Simulation summary

rev-vdW-DF2//r2SCAN+rVV10 predicts that the etch step (*Ge)2(*SiH)Ge• + CH3F(g) → (*Ge)2(*SiH)GeF + CH3(g) (the dangling bond taking F from CH3F) on H-terminated Si0.5Ge0.5(100)-(2×1) with one H per dimer atom (1.22 nm² cell) (remark: r2SCAN+rVV10 missed its lab check on barriers; one random arrangement of the alloy; semilocal DFT tends to lower or remove radicals' barriers) has an E_a (from the adsorbed state) of 0.92 eV, an energy of the transition state with respect to the infinitely separated reactants of 0.70 eV, a reverse barrier from the adsorbed products of 0.65 eV and an overall E_a (max. rise from any state to a later one, incl. desorption) of 0.92 eV.

HSE06-D3(BJ)//r2SCAN+rVV10 predicts that the reaction O-AlMe(OH)* + H2O → O-Al(OH)2* + CH4 (co-reactant's ligand exchange; following O-H* + AlMe3 → O-AlMe2* + CH4 and then O-AlMe2* + H2O → O-AlMe(OH)* + CH4; the grafted Al is bonded to one O and one OH of the surface) on low-cristobalite SiO2(101) carrying 4.9 single (Q³) SiOH groups per 100 Å² (1.63 nm² cell) (remark: r2SCAN+rVV10 missed its lab check on barriers) has an activation energy E_a measured from the adsorbed state of 1.40 eV, a barrier height measured from the separated reactants of 0.32 eV and a reverse barrier from the adsorbed products of 1.77 eV.

RPBE//r2SCAN+rVV10 predicts that the reaction O-H* + O-B(OH)2* → (O)2B(OH)* + H2O (condensation; following O-H* + BCl3 → O-BCl2* + HCl and then O-BCl2* + H2O → O-BCl(OH)* + HCl and then O-BCl(OH)* + H2O → O-B(OH)2* + HCl; the grafted B is bonded to one O of the surface) on hydroxylated Al2O3(0001) of the α phase, with 15.3 bridging OH groups per nm² (1.37 nm² cell) (remark: not checked against measurements) has a reaction barrier of 1.70 eV and a reverse barrier from the adsorbed products of 0.31 eV.

rev-vdW-DF2//r2SCAN+rVV10 gives the etch step CCl4(g) → CCl3 (on 2 Rh) + Cl (on 3 Rh), where the CCl3 is held only through its Cl, with no bond from its C to the surface (CCl4 breaking its C-Cl bond) on pristine Rh(111) surface (0.99 nm² cell) (remark: not checked against measurements; its electronic state is in doubt; r2SCAN+rVV10's magnetism here may be an artefact) an E_a from the adsorbed state of 0.06 eV, an E_TS − E_separated reactants of -0.89 eV and a highest overall barrier between any state and a later state on the energy profile of 0.06 eV.

RPBE//r2SCAN+rVV10 gives the reaction O-H* + Y(MeCp)3 → O-Y(MeCp)2* + MeCpH (first ligand exchange) on hydroxylated bixbyite Y2O3(111), with 3.1 bridging OH per nm² (1.94 nm² cell) (remark: r2SCAN+rVV10 missed its lab check on barriers; a higher saddle may lie on the way) an E_a from the adsorbed state of 0.97 eV, an E_TS − E(separated reactants) of 1.43 eV and a reverse barrier from the adsorbed products of 0.73 eV.

RPBE//r2SCAN+rVV10 gives the reaction TiCl4 → TiCl3* + Cl* (dissociative adsorption) on adsorbate-free amorphous InGaZnO4 (1.16 nm² cell) (remark: r2SCAN+rVV10 missed its lab check on barriers; a lower path may exist; one patch of a glass that a learned potential made) an activation energy E_a measured from the adsorbed state of 0.22 eV, a barrier height measured from the separated reactants of -0.75 eV and a reverse activation energy of 0.21 eV.

rev-vdW-DF2//r2SCAN+rVV10 gives the reaction H* + Br* → HBr(g) (recombinative desorption) at neighbouring atoms of two dimers in one row (Ge-H and Sn-Br) on otherwise clean Ge(001)-(2×1) surface (2.56 nm² cell) (remark: r2SCAN+rVV10 missed its lab check on barriers; no saddle was found) an activation energy barrier (E_a) of 1.51 eV.

rev-vdW-DF2//r2SCAN+rVV10 gives the reaction In(CH3)3(g) → In(CH3)2* + CH3* (dissociative adsorption; In(CH3)2 goes to the P atom and CH3 to the In atom) at two top atoms that face each other across a trough (bare In and bare P) on clean InP(110) (1.47 nm² cell) (remark: r2SCAN+rVV10 missed its lab check on barriers; a barrierless path may exist; a higher saddle may lie on the way; a lower path may exist; the saddle covers only a later part of the step; the saddle may be that of another motion) an E_TS − E_IS (activation barrier from the start of the path) of 0.12 eV and a barrier height measured from the separated reactants of -1.14 eV.

rev-vdW-DF2//r2SCAN+rVV10 gives the reaction ZrCp(NMe2)3 → Zr(C5H5)(NMe2)2* + NMe2* (dissociative adsorption) on uncovered Ge(100)-p(2×2) with buckled surface dimers (1.28 nm² cell) (remark: r2SCAN+rVV10 missed its lab check on barriers; a higher saddle may lie on the way; the saddle covers only a later part of the step) an E_act, measured from the start of the reaction coordinate of 0.04 eV, an E_TS − E(separated reactants) of -1.38 eV and an energetic span δE, max(E_j − E_i) with state j after state i of 0.04 eV.

HSE06-D3(BJ)//r2SCAN+rVV10 gives the ligand transfer F* + SiF3Cl → Cl* + SiF4, which hands Cl to a top Ga atom (originally bonded to 3 F and 2 O) on β-Ga2O3(010) slab with a fluorinated surface holding 11.6 F per nm² (1.37 nm² cell) (remark: r2SCAN+rVV10 missed its lab check on barriers; the barrier may be largely the molecule's release from another site; the surface is metastable, as it has a lower form) an E_a from the adsorbed state of 0.48 eV, an E_TS − E_separated reactants of -0.30 eV and a reverse barrier from the adsorbed products of 0.19 eV.

rev-vdW-DF2//r2SCAN+rVV10 gives the etch step (*Si)3Si(OH) + H2O(g) + NH3(g) → (*Si)2Si(OH)2 + *SiH + NH3(g) (H2O breaking the Si-Si back bond, with NH3 as the proton's relay) on Si(111) with a single hydrogen atom chemisorbed on each first-layer silicon atom (1.15 nm² cell) (remark: r2SCAN+rVV10 missed its lab check on barriers; a higher saddle may lie on the way; the saddle covers only part of the step) an E_a (from the adsorbed state) of 2.05 eV, an energy of the transition state with respect to the infinitely separated reactants of 1.08 eV and a reverse barrier from the adsorbed products of 1.36 eV.

HSE06-D3(BJ)//r2SCAN+rVV10 gives the reaction Zn(C2H5)2(g) + H* → ZnC2H5* + C2H6(g) (exchange with a surface group; the molecule's C atom bonds to the surface group's H atom, and the rest of the molecule stays on the surface) at a surface P atom on H-capped (2×2) GaP(001) (one H on each dimer, 1.18 nm² cell) (remark: not checked against measurements) an activation energy E_a measured from the adsorbed state of 0.90 eV, a barrier height measured from the separated reactants of 0.10 eV, a reverse barrier from the adsorbed products of 1.81 eV and an overall E_a (max. rise from any state to a later state, incl. desorption) of 0.90 eV.